## wurtzite GaN (space group P63mc), Zn on Ga's site next to Zn on Ga's site, charge -1, spin 1/2, about Cs symmetry, nucleus: Zn with 4 N at 1.99 to 2.06 Å, part of the defect, 2.06 Å from the atom with the most spin, mean of 2 alike
DD-PBE0 on HSE06 geometries results
quadrupole coupling constant of ⁶⁷Zn: 23.5 MHz
net spin within the atom's Voronoi cell: 0.038 electrons

## diamond cubic silicon (space group #227), complex formed by a chromium interstitial and zinc on a lattice site, charge +1, spin 3/2, about C3v symmetry, nucleus: Zn with 4 Si at 2.28 to 2.55 Å and 1 Cr at 2.45 Å, part of the defect, 2.45 Å from the atom with the most spin
DD-PBE0 on HSE06 geometries results
remark: may be spin-contaminated
quadrupole coupling constant of ⁶⁷Zn: -50.0 MHz
net spin within the atom's Voronoi cell: -0.097 electrons